{"compound": "Zr2Ti3VO2", "space_group": "No. 44", "method": "DFT-PBEsol", "atomic volume [Å³ per atom]": 14.0}